Simulation summary

crystal & case & theory & remark & result \\
\hline
single O₂ molecule in an interstitial position in amorphous 5:1 Ga-Zn oxide & at a site beside a void where it rests at charge 0 as a triplet O2 molecule, with O bonded to no metal, and O bonded to no metal & r2SCAN & a learned potential made the glass; not checked against measurements, and a related check on crystals missed; one site in one model & effective correlation energy U -0.03 eV \\
substitutional nitrogen impurity (N_O) in amorphous Ga₂O₃ & at an O site originally bonded to Ga at 1.82 Å, Ga at 1.84 Å, Ga at 1.89 Å & HSE06 (relaxed in HSE06) & a learned potential made the glass; not checked against measurements, and a related check on crystals missed; one site in one model & effective correlation energy U -0.51 eV \\
substitutional nitrogen impurity (N_O) in amorphous InGaZnO₄ & at an O site originally bonded to Zn at 1.91 Å, In at 2.16 Å, In at 2.16 Å, In at 2.29 Å & HISS & a learned potential made the glass; not checked against measurements, and a related check on crystals missed; a single hole may be bound too weakly; one site in one model & effective correlation energy U 0.59 eV \\
N on O's site in amorphous In-Ga oxide (In:Ga = 1:2) & at an O site originally bonded to Ga at 1.83 Å, In at 2.06 Å, In at 2.15 Å & DD-PBE0 & a learned potential made the glass; not checked against measurements, and a related check on crystals missed; a single hole may be bound too weakly; one site in one model & effective correlation energy U -1.05 eV \\
O interstitial in an amorphous Ga-Zn mixed oxide (Ga:Zn = 1:2 by moles of metal) & at a site where it rests at charge 0 as a peroxide ion, with O bonded to Zn at 1.97 Å, Zn at 2.04 Å, Zn at 2.20 Å, and O bonded to Zn at 2.01 Å, Ga at 2.20 Å, Zn at 2.50 Å & DD-PBE0 & a learned potential made the glass; not checked against measurements, and a related check on crystals missed; a single hole may be bound too weakly; one site in one model; includes a lasting rearrangement of the glass & effective correlation energy U -0.52 eV \\
a Si dangling bond (backed by two Si and one O) near the interface of HfO2/SiO2 on Si(001) (model 2) & 0.6 Å into the Si from interface 1, the upper (001) face of Si against SiO2 & r2SCAN & one site in one model; the same calculation in HSE06 failed its lab check & U_eff = E(q+1) + E(q−1) − 2E(q) at q = 0 0.87 eV \\
O interstitial in an amorphous In-Zn mixed oxide (In:Zn = 1:3 by moles of metal) & at a site where it rests at charge 0 as a peroxide ion, with O bonded to Zn at 1.98 Å, Zn at 2.04 Å, Zn at 2.42 Å, and O bonded to Zn at 1.98 Å, Zn at 2.04 Å & HSE06 & a learned potential made the glass; not checked against measurements, and a related check on crystals missed; a single hole may be bound too weakly; one site in one model & effective correlation energy U -1.51 eV \\
O vacancy near the interface of the (001) face of monoclinic HfO₂ on amorphous SiO₂ & 2.0 Å into the amorphous SiO2 from interface 1, at a site bonded to 2 Si & r2SCAN & one site in one model; a nearby site is lower; a lower state of another sort isn't counted; the same calculation in HSE06 missed its lab check & U_eff = E(q+1) + E(q−1) − 2E(q) at q = +1 -0.14 eV \\
O vacancy in the near-interface region of SiO₂ on strained Si₀.₇₅Ge₀.₂₅(001) (matched to Si) & 0.7 Å into the amorphous SiO2 from interface 2, at a site bonded to 2 Si & r2SCAN & one site in one model; the same calculation in HSE06 missed its lab check & U_eff = E(q+1) + E(q−1) − 2E(q) at q = +1 -1.56 eV \\
interstitial C near the interface of SiO2 on the polar faces of 4H-SiC & 4.2 Å into the 4H-SiC from interface 1, the Si face, (0001), of 4H-SiC against SiO2, bonded to 1 C + 2 Si at charge +2, bonded to 1 C + 3 Si at charge -2 & TASK & one site in one model; a lower state of another sort isn't counted; its depth differs with its charge; the same calculation in HSE06 missed its lab check & U_eff = E(q+1) + E(q−1) − 2E(q) at q = 0 0.81 eV; U_eff = E(q+1) + E(q−1) − 2E(q) at q = -1 0.75 eV \\
interstitial H near the interface of amorphous SiO2 on amorphous InGaZnO4 & 5.7 Å into the amorphous SiO2 from interface 1, bonded to 1 O at charge +1, bonded to 1 Si at charge -1 & r2SCAN & one site in one model; includes a wider rearrangement of the stack; its depth differs with its charge; the same calculation in HSE06 missed its lab check & U_eff = E(q+1) + E(q−1) − 2E(q) at q = 0 -2.38 eV \\
N on O's site in amorphous In-Ga-Zn oxide (In:Ga:Zn = 3:1:1) & at an O site originally bonded to Zn at 2.00 Å, Zn at 2.06 Å, In at 2.12 Å, In at 2.21 Å & HSE06 & a learned potential made the glass; not checked against measurements, and a related check on crystals missed; a single hole may be bound too weakly; one site in one model & effective correlation energy U -0.26 eV \\
self-trapped-hole peroxide state (q = +2) in a-In-Ga-Zn-O with In:Ga:Zn = 1:3:2 & on atoms within a few Å of an O site at the top of the valence band, originally bonded to Zn at 1.89 Å, Zn at 1.98 Å, In at 2.04 Å & HSE06 & a learned potential made the glass; not checked against measurements, and a related check on crystals missed; a single hole may be bound too weakly; one site in one model & effective correlation energy U -0.05 eV \\
N_O in amorphous In-Ga-Zn-O (In:Ga:Zn = 2:2:1) & at an O site originally bonded to Ga at 1.86 Å, Ga at 1.92 Å, In at 2.17 Å & DD-PBE0 & a learned potential made the glass; not checked against measurements, and a related check on crystals missed; a single hole may be bound too weakly; one site in one model & effective correlation energy U 0.25 eV \\
N on O's site in amorphous In-Ga-Zn oxide (In:Ga:Zn = 1:1:2) & at an O site originally bonded to Zn at 1.93 Å, Zn at 2.01 Å, In at 2.08 Å, Zn at 2.11 Å & HISS & a learned potential made the glass; not checked against measurements, and a related check on crystals missed; a single hole may be bound too weakly; one site in one model & effective correlation energy U 0.66 eV \\
near-interface Si dangling bond (back bonds: 2 Si, 1 O) in SiO₂ on Si(001) & 1.3 Å into the Si from interface 1 & TASK & one site in one model; the same calculation in HSE06 failed its lab check & U_eff = E(q+1) + E(q−1) − 2E(q) at q = 0 1.12 eV \\
N_O in amorphous In-Ga-Zn-O (In:Ga:Zn = 4:1:1) & mean over 3 sites with 4 In around the replaced O & HSE06 & a learned potential made the glass; not checked against measurements, and a related check on crystals missed; a single hole may be bound too weakly & effective correlation energy U -0.10 eV \\
missing N atom near the interface of amorphous Al₂O₃ with amorphous Si₃N₄ & 0.2 Å into the amorphous Si3N4 from interface 2, at a site bonded to 2 Al + 2 Si & TASK & one site in one model; the same calculation in HSE06 missed its lab check & U_eff = E(q+1) + E(q−1) − 2E(q) at q = 0 0.49 eV \\
N-for-O substitution in amorphous In-Ga oxide with 1 In to every 5 Ga & at an O site originally bonded to Ga at 1.91 Å, Ga at 2.06 Å, Ga at 2.07 Å, In at 2.33 Å & HSE06 & a learned potential made the glass; not checked against measurements, and a related check on crystals missed; a single hole may be bound too weakly; one site in one model & effective correlation energy U -0.52 eV \\
O interstitial in an amorphous In-Zn mixed oxide (In:Zn = 2:1 by moles of metal) & mean over sites & HSE06 (relaxed in HSE06) & a learned potential made the glass; not checked against measurements, and a related check on crystals missed & effective correlation energy U -0.83 eV \\
an O vacancy near the interface of Al2O3 on GaN(0001) & 1.1 Å into the amorphous Al2O3 from interface 2, the N face, (000-1), of GaN against Al2O3, at a site bonded to 3 Al & HSE06 & one site in one model; the defect moves or rebonds away from this site; this method missed its lab check & U_eff = E(q+1) + E(q−1) − 2E(q) at q = 0 2.35 eV \\
As_2O≡Ga• centre near the interface of Al₂O₃ on cation-terminated In₀.₅Ga₀.₅As(001) & 0.4 Å into the In0.5Ga0.5As from interface 1, the upper cation-terminated (001) face of In0.5Ga0.5As against Al2O3 & TASK & one site in one model; the same calculation in HSE06 failed its lab check on Si and SiC & U_eff = E(q+1) + E(q−1) − 2E(q) at q = 0 0.33 eV \\
self-trapped holes (a peroxide at charge +2) in amorphous In-Ga-Zn oxide (In:Ga:Zn = 2:3:1) & on atoms within a few Å of an O site at the top of the valence band, originally bonded to Ga at 1.90 Å, Zn at 1.96 Å, In at 2.09 Å & r2SCAN & a learned potential made the glass; not checked against measurements, and a related check on crystals missed; a single hole may be bound too weakly; one site in one model; the holes would rather be in the valence band & effective correlation energy U -0.27 eV \\
an interstitial O2 molecule in amorphous In-Ga-Zn oxide (In:Ga:Zn = 5:1:3) & at a site beside a void where it rests at charge 0 as a triplet O2 molecule, with O bonded to no metal, and O bonded to no metal & HSE06 (relaxed in HSE06) & a learned potential made the glass; not checked against measurements, and a related check on crystals missed; one site in one model; includes a lasting rearrangement of the glass & effective correlation energy U 0.51 eV \\
interstitial O₂ in amorphous InGaZnO_x (In:Ga:Zn = 1:3:6) & at a site beside a void where it rests at charge 0 as a triplet O2 molecule, with O bonded to no metal, and O bonded to no metal & HSE06 & a learned potential made the glass; not checked against measurements, and a related check on crystals missed; one site in one model; includes a lasting rearrangement of the glass & effective correlation energy U 0.16 eV \\
nitrogen vacancy near the interface of (0001)-oriented Al₀.₂₅Ga₀.₇₅N with Al₂O₃ & 1.5 Å into the Al0.25Ga0.75N from interface 1, the Ga face, (0001), of Al0.25Ga0.75N against Al2O3, at a site bonded to 1 Al + 3 Ga & TASK & one site in one model; the same calculation in HSE06 missed its lab check & U_eff = E(q+1) + E(q−1) − 2E(q) at q = -1 1.04 eV; U_eff = E(q+1) + E(q−1) − 2E(q) at q = -2 -0.04 eV \\
interstitial O₂ in amorphous InGaZnO_x (In:Ga:Zn = 5:1:6) & at a site beside a void where it rests at charge 0 as a triplet O2 molecule, with O bonded to no metal, and O bonded to no metal & DD-PBE0 & a learned potential made the glass; not checked against measurements, and a related check on crystals missed; one site in one model; includes a lasting rearrangement of the glass & effective correlation energy U 0.40 eV \\
interstitial O in amorphous In-Ga oxide (In:Ga = 3:1) & at a site where it rests at charge 0 as a peroxide ion, with O bonded to In at 2.16 Å, In at 2.25 Å, In at 2.45 Å, and O bonded to Ga at 2.01 Å, In at 2.10 Å & DD-PBE0 & a learned potential made the glass; not checked against measurements, and a related check on crystals missed; a single hole may be bound too weakly; one site in one model; a lower form of another sort isn't counted & effective correlation energy U -1.50 eV \\
near-interface V_O in a ZrO₂/SiO₂/Si(001) heterostructure & 2.2 Å into the amorphous SiO2 from interface 1, the upper (001) face of Si against SiO2, at a site bonded to 2 Si & HSE06 & one site in one model; not converged with the cell's size; this method missed its lab check & U_eff = E(q+1) + E(q−1) − 2E(q) at q = +1 -0.12 eV \\
O interstitial in 3:1:2 (In:Ga:Zn) amorphous In-Ga-Zn oxide & at a site where it rests at charge 0 as a peroxide ion, with O bonded to Ga at 1.89 Å, In at 2.25 Å, and O bonded to In at 2.29 Å, In at 2.31 Å & HSE06 & a learned potential made the glass; not checked against measurements, and a related check on crystals missed; a single hole may be bound too weakly; one site in one model; a lower form of another sort isn't counted & effective correlation energy U -1.88 eV \\
an O vacancy near the interface of amorphous HfO2 on amorphous InGa3Zn2O8 & 5.0 Å into the amorphous InGa3Zn2O8 from interface 1, at a site bonded to 2 Ga + 1 Zn & HSE06 & one site in one model; includes a wider rearrangement of the stack; a lower structure may be missing; this method missed its lab check & U_eff = E(q+1) + E(q−1) − 2E(q) at q = +1 -2.07 eV \\
peroxo defect of charge +2 arising from hole self-trapping in noncrystalline In-Ga oxide (In:Ga molar ratio 2:1) & on atoms within a few Å of an O site at the top of the valence band, originally bonded to In at 2.14 Å, In at 2.19 Å, In at 2.20 Å, In at 2.27 Å & DD-PBE0 & a learned potential made the glass; not checked against measurements, and a related check on crystals missed; a single hole may be bound too weakly; one site in one model & effective correlation energy U -0.78 eV \\